Calculated properties

At the LAK on r²SCAN geometries level, a Ga atom (bonded to 5 O; 2.28 Å from the defect) at interstitial H (charge -1; as a hydroxyl; nearest metals Ga at 2.3 Å, Ga at 2.3 Å, Zn at 2.4 Å, Zn at 2.5 Å and In at 3.2 Å) in amorphous InGaZnO4 (cooled at 270 K/ps) (remark: such values missed their lab check; a learned potential made the glass; metals trap two of the electrons, and in HSE06 such forms are almost never as stable as charge +1; includes a lasting rearrangement of the glass) shows a ⁷¹Ga QCC (C_Q) of -13.6 MHz.